Calculated properties

Compound	Symmetry	Case	Method	Remark	Result	experiment
TaYGe(100) surface	P4/nmm	6.0 Å film	DFT-LDA	-	work function Φ 3.9 eV	-
AlGa₂B₂P₅(010) surface	Cm	5.3 Å film	HSE06 hybrid DFT	-	electron affinity χ 5.2 eV	-
Al₄Au₃Ca₂Si₂(110) surface	Cmmm	12.2 Å film	MS0	-	work function Φ 4.0 eV	-
AgNiRu₂	Cmmm	Cu_Ag center, 1 in 9	r2SCAN meta-GGA	-	lattice parameter a 5.131 Å; b 8.038 Å; c lattice constant 2.626 Å; average bond length at the dopant site (12 nearest neighbors) 2.622 Å; volumetric strain based on volume per atom -1.004 %	-
ordered Zr₀.₅Ti₀.₅As(11-20) surface	P6₃mc	3.7 Å film	r2SCAN meta-GGA	-	N(E) within ~0.2 eV of EF 0.551 states/eV per atom	-
RbBC4N4	I41/a	-	r2SCAN meta-GGA	-	lattice parameter a 7.119 Å; c lattice constant 14.63 Å	a = 7.135, c = 14.82 Å (tetragonal)
Sc₄C₃	I-43d	Te_Sc center, 1 in 16	SevenNet-0 (machine-learned potential)	-	ΔE_sub 2.4 eV	-
PdZr₆Se₂	-	(10-10) thin film, about 13 Å thick (on the ordered crystal's own axes)	HISS	-	calculated bandgap energy 0.0 eV	-
TaNbMo2	P4/mmm	W substituting for Ta, 1 in 8	r2SCAN meta-GGA	-	ΔE_sub 0.2 eV	-
Cu₂AgCo₃(11-20) surface	P3m1	6.4 Å film	EAM (force field)	-	E_surf 1.6 J/m^2	-
LaRuGe	P4/nmm	-	r2SCAN meta-GGA	-	V/N 22 A^3/atom	-
NbTa₄Ti₃C₄	P3m1	-	DFT (PBEsol)	-	N(E) within ~0.4 eV of EF 0.671 states/eV per atom	-
AuPd₃Ca₂	R-3m	Cᵢ× center, 24-atom cell, from the pure elements	vdW-DF2	doubtful: it includes the strain energy of another functional's geometry	formation energy E_f 2.9 eV	-
Al₄CuRu₃	Pmmm	V_Cu× center, 32-atom cell	DFT (PBEsol)	-	N(E) within ~0.4 eV of EF 0.389 states/eV per atom	-
Ga₃InCu₂Te₈	F222	-	mBEEF	doubtful: it includes the strain energy of another functional's geometry	mixing energy relative to CuGa₂Te₄ and CuIn₂Te₄ in the P-42m structure 5.094 meV/atom	-
CrHf₂N₃(001) surface	Immm	4.6 Å film	DFT (PBEsol)	-	E_surf 3.2 J/m^2	-
ZnCd₃MgS₃Se₂	Cm	-	HSE06 hybrid DFT	-	heat of formation -0.9 eV per atom	-
Mo₆Nb(0001) surface	R-3m	12.7 Å film	r2SCAN meta-GGA	-	⟨dNN⟩ 2.649 Å; distance between the top and bottom atomic planes of the slab 11.44 Å; min. internuclear distance 2.511 Å	-
ZnNi₂PdSc₄(10-10) surface	R-3m	6.5 Å film	HSE06 hybrid DFT	-	work function Φ 3.4 eV	-
Hf3S2SeTe3	P31m	sheet, 3 layers	rVV10	-	cleavage energy Ecl 0.4 J/m^2	-
Hf₂As(10-10) surface	P-62m	6.2 Å film	HSE06 hybrid DFT	doubtful: it includes the strain energy of another functional's geometry	E_surf 1.5 J/m^2	-
HfSn3O8	P2	-	OFR2	-	conduction-band effective mass 0.28 m_e	-
In₄B₄P₂SbAs₅	I-42m	-	PET-OMAD-S (machine-learned potential)	-	Voigt–Reuss–Hill shear modulus 39.71 GPa; isotropic Young's modulus in the Voigt–Reuss–Hill (VRH) scheme 102.4 GPa; ω_max(Γ) of the simulation cell 581.9 1/cm; mixing energy relative to In₂B₂PSb₃ and In₂B₂PAs₃ in the P-4m2 structure -3.979 meV/atom; Poisson's ratio (Voigt–Reuss–Hill average) 0.289; Vickers hardness (empirical model) 5.997 GPa	-
ZrHfCN	P3m1	-	r2SCAN meta-GGA	-	lattice parameter a 3.270 Å; c lattice constant 16.00 Å	-
CoRuCaAs₂(100) surface	I-4m2	4.0 Å film	r2SCAN meta-GGA	-	N(E) within ~0.2 eV of EF 0.630 states/eV per atom; spin polarisation near the Fermi level 16.86 %; maximum site-projected spin moment 1.207 μB	-
Zr₃Ge₃N₈	Imm2	Liᵢ× center, 28-atom cell, from the pure elements	r2SCAN meta-GGA	-	formation energy E_f -0.7 eV	-
Zn₂CdO₃(100) surface	I-4m2	6.6 Å film	HISS	-	E_vac − E_VBM 6.9 eV	-
Au₂Ca₄Sr	P2₁/m	-	DFT-LDA	-	N(E) within ~0.4 eV of EF 0.854 states/eV per atom	-
ordered Ta₀.₈₁₂₅Nb₀.₁₈₇₅	Amm2	V_Ta× center (site 5 of 7), 32-atom cell, Nb-rich	N12	doubtful: it includes the strain energy of another functional's geometry	formation energy E_f 3.2 eV	-
V6WMo	P4/mmm	neutral V vacancy (site 3 of 3), 32-atom cell	DFT-LDA	-	N(E) within ~0.4 eV of EF 1.283 states/eV per atom	-
Au₄Pd₄Cr	I4/mmm	-	DFT (PBEsol)	not the ground state; without LO-TO splitting	ω_max(Γ) 206 1/cm	-
ordered Ge₀.₅Si₂.₅C(11-20) surface	P3m1	8.4 Å film	BLYP	doubtful: the gap is so narrow that the bands may be crossed or inverted	calculated smallest valence-to-conduction band gap at the same k-point 0.254 eV	-